DFT results

With PBEsol, we obtain for a-ZrSi2 (melt-quenched) (remark: a learned potential made the glass) a density of 4.83 g/cm³ and a volume change from the Cmcm crystal with as many atoms (uncertain by 0.5 points or more) of 3.5 %.
Calculations on the etch step *NbBr3 + *Br → NbBr4(g) (the Nb is an adatom, and takes Br from the terrace) on Nb(110) with 3.3 Br/nm² on the terrace (1.23 nm² cell) with rev-vdW-DF2//r2SCAN+rVV10 (remark: not checked against measurements; a higher saddle may lie on the way; other bonds change too; the open-shell product is less sure) yield an overall barrier (largest rise from any state to a later one, desorption included) of 5.75 eV.
Calculations on Zn-Si co-doped wurtzite AlN with 8.33% Zn and 8.33% Si on the cation sites ((0001) film at +2% biaxial strain, one quasi-random Al40Zn4Si4N48 cell, single domain) with r2SCAN+rVV10 (remark: not checked against measurements) yield a piezoelectric constant e33 of 1.79 C/m², a piezoelectric constant e31 of -0.45 C/m², a piezoelectric constant e15 of -0.18 C/m² and a piezoelectric constant e31,f of a clamped film of -1.03 C/m².
With CCSD(T)//ωB97X-D3(BJ), we obtain for the reaction AlH(NCO)(g) → Al(NCO)(g) + H(g) (remark: not checked against measurements) a bond dissociation energy at 0 K of 1.55 eV.
With ωB97M-V//ωB97X-D3(BJ), we obtain for the reaction AgCl(CO)(g) → Ag(CO)(g) + Cl(g) (remark: not checked against measurements) a bond dissociation energy at 0 K of 4.27 eV.
Calculations on substitutional C_O in the Ti3AlC(001)-electrode/a-HfO2/Ti3AlC(001)-electrode stack (in the electrode's outer plane at interface 1, at a site bonded to 1 Al + 2 Hf, 7.2×10¹³ per cm²) with HSE06 (remark: one site in one model; the defect moves or rebonds away from this site; includes a wider rearrangement of the stack; run without spin; not checked against measurements) yield a formation energy at the electrode's Fermi level (against graphite and O2 molecules) of 4.63 eV.
Calculations on AlCl2(ads) → AlCl(ads) + Cl(ads) on Al-terminated θ-phase CuAl2(001) with rev-vdW-DF2 yield a Al-Cl distance in the transition state (breaking bond) of 3.20 Å, a magnitude of the transition state's imaginary frequency (rigid slab) of 47 cm-1, a net Bader charge on the adsorbate in the transition state of -0.89 e and a zero-point correction to the forward barrier of -0.02 eV.
With ωB97X-D3(BJ), we obtain for the bimolecular gas-phase exchange SiCl(CH3)3 + Al(CH3)3 → Si(CH3)4 + Al(CH3)2Cl a Si-Cl distance (reacting bond in the first reactant) of 2.08 Å, a Si-Cl Mayer bond order (reacting bond in the first reactant) of 1.09, a Hirshfeld charge on the Si in the first reactant of 0.39 e, a Al-C distance (reacting bond in the second reactant) of 1.96 Å, a Al-C Mayer bond order (reacting bond in the second reactant) of 1.05 and a Hirshfeld charge on the Al in the second reactant of 0.59 e.
With HSE06 ΔSCF on r2SCAN+rVV10 geometries, we obtain for a Cl atom (in Cl3Hf; bonded to Hf; one of 3 alike) of reacted HfCl4 (split into Cl3Hf (on O) and Cl (on Si)) on dried amorphous SiO2 surface with strained, exposed Si and a free OH density of 1.4 nm⁻² (coverage 0.69 per nm²) (remark: not checked against measurements; one small patch, and a learned potential made the glass; the surface is metastable, as it has a lower form; other products may be lower) a core-level Cl 2p3/2 binding-energy shift (relative to Cl bonded to Hf in gaseous HfCl4) of -0.73 eV.
With rev-vdW-DF2, we obtain for CHNH2 adsorbed at the (011) face of IrSi with Si termination (axis convention b < a < c) a net Bader charge on the adsorbate of -0.87 e, a work function change on adsorption (one adsorbate per 1.57 nm²) of -0.61 eV and a highest harmonic wavenumber of the adsorbate of 3365 cm-1.
Calculations on the reaction TiCpCl3* → Ti(cyclo[CCHCHCHCH])Cl3* + H* on Si-terminated C49-TiSi2(021) (axes a < c < b) with rev-vdW-DF2 (remark: this method puts whole depositions too far uphill) yield a reaction energy (each species adsorbed separately) of -0.80 eV.
Calculations on the elementary step CH3CH2C(C)O* + * → CH3CHC(C)O* + H* on Ru(10-15) with harmonic transition-state theory on RPBE//rev-vdW-DF2 yield a log10 of the forward rate constant in s⁻¹ (200 °C) of 9.5, a log10 of the forward rate constant in s⁻¹ (300 °C) of 10.0, a log10 of the forward rate constant in s⁻¹ (400 °C) of 10.4 and a log10 of the backward rate constant in s⁻¹ (300 °C, per site at unit coverages) of 5.7.
With PBEsol on rescaled r2SCAN geometries, we obtain for a free-standing 4.03 nm thick (111) film of elemental silver (Fm-3m, #225) (17 atomic layers, 300 K, current along [10-1]) (remark: not checked against measurements) a ballistic conductance per width of 46.8 G₀/nm, a ballistic conductance per cross-sectional area of 0.911 ×10¹⁵ S/m², a ratio to the bulk's ballistic conductance per area of 0.985 and a ratio to the bulk's conductivity (at the same constant relaxation time) of 0.934.
Calculations on the Al impurity at the Mo(110)/bcc-Ta(110) coincidence-site-lattice interface (one solute atom per 0.63 nm², matched at 9:8 surface cells, rotated by 19.5°, Ta strained by 1.1% and 1.1%) with RPBE (remark: the same calculation in r2SCAN missed its lab check; an idealized interface, with no sites tried inside the Ta; an atom of the conductor has entered the other material) yield a Rice-Wang change in the work of separation per solute atom (negative if embrittling) (solute on the Ta fracture surface) of -0.55 eV.
With harmonic transition-state theory on rev-vdW-DF2, we obtain for CH3CH* dissociation into CH3* and CH* on the Al/Ir-terminated IrAl(110) surface (remark: this method missed its lab check on barriers) a log10 of the forward rate constant in s⁻¹ (200 °C) of -0.3, a log10 of the forward rate constant in s⁻¹ (300 °C) of 2.1, a log10 of the forward rate constant in s⁻¹ (400 °C) of 3.7 and a log10 of the backward rate constant in s⁻¹ (300 °C, per site at unit coverages) of 3.0.
Calculations on one N atom replacing one O atom in amorphous In-Ga oxide (In:Ga atomic ratio 1:2) with HISS (remark: a learned potential made the glass; not checked against measurements, and a related check on crystals missed; a single hole may be bound too weakly) yield a standard deviation over sites of the transition level (+1/0) of 0.58 eV, a standard deviation over sites of the transition level (0/-1) of 0.69 eV, a standard deviation over sites of the transition level above valence band (+1/0) of 0.61 eV and a standard deviation over sites of the transition level above valence band (0/-1) of 0.68 eV.